Computed values

LDA run on CoInSb (#216), neutral In_Co center, 24 atoms per supercell finished: average DOS within approximately ±0.4 eV of the Fermi level = 0.493 states/eV per atom
PBEsol run on Pt5Se9Te (#1), Bi_Pt center (site 5 of 5), site fraction 1/10 finished: average DOS within approximately ±0.4 eV of the Fermi level = 0.254 states/eV per atom
HSE06 run on Ta2YN4 (#63), O_N center (next to 3 Ta and 2 Y), site fraction 1/24 finished: average DOS within approximately ±0.4 eV of the Fermi level = 0.134 states/eV per atom
TM run on C15 NbCo2 (Fd-3m), Mg substituting for Nb, 1 in 8 finished: average DOS within approximately ±0.4 eV of the Fermi level = 1.411 states/eV per atom, spin polarization around the Fermi energy = -14.16 %, net spin magnetic moment per cell = 18.06 Bohr magnetons, largest atomic spin magnetic moment = 1.166 Bohr magnetons
vdW-DF-cx run on Co2B (#140), vanadium substitutional on cobalt, 25% V doping finished: average DOS within approximately ±0.4 eV of the Fermi level = 1.002 states/eV per atom, spin polarization around the Fermi energy = -13.84 %, net spin magnetic moment per cell = 2.145 Bohr magnetons, largest atomic spin magnetic moment = 0.779 Bohr magnetons
HSE06 run on Sn2Zn2Ba3 (#12), Cs_Ba center (8-fold site), site fraction 1/12 finished: average DOS within approximately ±0.4 eV of the Fermi level = 0.419 states/eV per atom
PBEsol run on InAgYBa (#44) finished: average DOS within approximately ±0.4 eV of the Fermi level = 0.745 states/eV per atom
PBEsol run on MnAsS4, Ge_As center in a sheet, site fraction 1/6 finished: average DOS within approximately ±0.4 eV of the Fermi level = 0.233 states/eV per atom, spin polarization around the Fermi energy = -56.69 %, net spin magnetic moment per cell = 13 Bohr magnetons, largest atomic spin magnetic moment = 2.323 Bohr magnetons
HSE06 run on AlPt4La2Ge3 (#115), neutral V_La center, 30 atoms per supercell finished: average DOS within approximately ±0.4 eV of the Fermi level = 0.416 states/eV per atom
HSE06 run on Al4PtCo2Ru (#123) finished: average DOS within approximately ±0.4 eV of the Fermi level = 0.222 states/eV per atom
BEEF-vdW run on TiW3Ta2C6 (#99), N_C center (next to 4 Ta and 2 W), site fraction 1/24 finished: average DOS within approximately ±0.4 eV of the Fermi level = 0.398 states/eV per atom
HSE12 run on GaAlCuTi6 (#174) finished: average DOS within approximately ±0.4 eV of the Fermi level = 0.617 states/eV per atom
r²SCAN+rVV10 run on CoMo5Ta6 (#71) finished: average DOS within approximately ±0.4 eV of the Fermi level = 0.573 states/eV per atom
r2SCAN run on Pt8Hf (#139), neutral V_Pt center (next to 2 Hf and 10 Pt), 27 atoms per supercell finished: average DOS within approximately ±0.4 eV of the Fermi level = 0.756 states/eV per atom
HSE06 run on Ir3MoZr4 (#139), Ru_Ir center (site 2 of 2), site fraction 1/12 finished: average DOS within approximately ±0.4 eV of the Fermi level = 0.317 states/eV per atom
r²SCAN-L run on Ru6CaP4 (#187), neutral V_Ru center (4-fold site), 33 atoms per supercell (remark: doubtful: the average over energy may be far from the value at the Fermi level itself, and can even change the other way) finished: average DOS within approximately ±0.4 eV of the Fermi level = 0.574 states/eV per atom
LDA run on IrNi3Ge2 (Pmc21), Ga substituting for Ge (next to 4 Ir and 5 Ni), 1 in 8 finished: average DOS within approximately ±0.4 eV of the Fermi level = 0.495 states/eV per atom
r²SCAN+SOC run on HfSrP2 (#160) finished: average DOS within approximately ±0.4 eV of the Fermi level = 0.126 states/eV per atom
OFR2 run on FeMnSr2O6 (#123), neutral V_Sr center, 40 atoms per supercell finished: average DOS within approximately ±0.4 eV of the Fermi level = 0.367 states/eV per atom, spin polarization around the Fermi energy = 23.87 %, net spin magnetic moment per cell = 26.1 Bohr magnetons, largest atomic spin magnetic moment = 2.734 Bohr magnetons
r²SCAN+SOC run on Ga2IrZr (#63), neutral B_i center, 32 atoms per supercell finished: average DOS within approximately ±0.4 eV of the Fermi level = 0.365 states/eV per atom
rVV10 run on W3VS5Se3 (Pm), neutral W vacancy (site 3 of 3), 24-atom cell finished: average DOS within approximately ±0.4 eV of the Fermi level = 0.444 states/eV per atom
HSE06 run on AlCuPt2 (#123), Si_Al center, 12.5% Si doping (remark: doubtful: the k-mesh, or the interpolation on it, may be too coarse) finished: average DOS within approximately ±0.4 eV of the Fermi level = 0.174 states/eV per atom
TM run on Ni5AuSe8 (#216), neutral V_Se center (next to 1 Au and 3 Ni), 28 atoms per supercell finished: average DOS within approximately ±0.4 eV of the Fermi level = 0.617 states/eV per atom
r2SCAN run on Hf5Te4 (#87), Br_Te center, site fraction 1/12 finished: average DOS within approximately ±0.4 eV of the Fermi level = 0.520 states/eV per atom
MS-B86bl run on C38-type AlMnGe, Ni_Ge center, 12.5% Ni doping finished: average DOS within approximately ±0.4 eV of the Fermi level = 0.333 states/eV per atom, spin polarization around the Fermi energy = -9.66 %, net spin magnetic moment per cell = 16.13 Bohr magnetons, largest atomic spin magnetic moment = 2.149 Bohr magnetons
v2-sregTM run on LaSi (#11) finished: average DOS within approximately ±0.4 eV of the Fermi level = 0.803 states/eV per atom
PBEsol run on PtNi3V2Si6 (#42) finished: average DOS within approximately ±0.4 eV of the Fermi level = 0.690 states/eV per atom, spin polarization around the Fermi energy = 9.92 %, largest atomic spin magnetic moment = 0.200 Bohr magnetons, enthalpy of mixing ΔH_mix from the P-4m2 end members VNi2Si3 and VPt2Si3 = 11.54 meV/atom
r²SCAN+SOC run on NbTa11 (#12), neutral V_Ta center (site 3 of 5), 36 atoms per supercell finished: average DOS within approximately ±0.4 eV of the Fermi level = 1.258 states/eV per atom
HSE06 run on TiZrCSe (#187), neutral V_Se center (next to 6 Zr), 32 atoms per supercell finished: average DOS within approximately ±0.4 eV of the Fermi level = 0.264 states/eV per atom
LDA run on InAg2Mg (#225), Au_Ag center, site fraction 1/16 (remark: doubtful) finished: average DOS within approximately ±0.4 eV of the Fermi level = 0.244 states/eV per atom
r2SCAN run on Pt9ZrMg2 (#123), neutral Mg_Pt center (site 1 of 4), 24 atoms per supercell finished: average DOS within approximately ±0.4 eV of the Fermi level = 0.577 states/eV per atom
HSE06 run on CoRhSr2Si2 (#115), Pb_Si center, 12.5% Pb doping finished: average DOS within approximately ±0.4 eV of the Fermi level = 0.399 states/eV per atom